DFT (r2SCAN) gives the GaGe2LiN4 (103) surface (I-42m, no. 121) a surface energy of 2.12 J/m2.

r²SCAN+rVV10 gives the magnesium arsenide (101) surface (P4_2/nmc, no. 137) a surface energy of 0.67 J/m2.

r²SCAN+rVV10 gives the (211) surface of L12 ZrPt3 (Pm-3m) a surface energy of 2.62 J/m2.

DFT (r2SCAN) predicts that the IrP4Pt (100) surface (Pbca, no. 61) (remark: may be polar) has a surface energy of 1.47 J/m2.

DFT (r2SCAN) predicts that the AlGaGeN4Zn (110) surface (I-4, no. 82) has a surface energy of 2.13 J/m2.

DFT (r2SCAN) gives the Br3F13Sr2 (010) surface (P-1, no. 2) a surface energy of 0.09 J/m2.

DFT (r2SCAN) gives the Gd3Ge4LuO14 (11-20) surface (R-3m, no. 166) a surface energy of 1.25 J/m2.

r²SCAN+U gives the (0001) surface of InMoO3 (R3c) (remark: may be polar) a surface energy of 1.42 J/m2.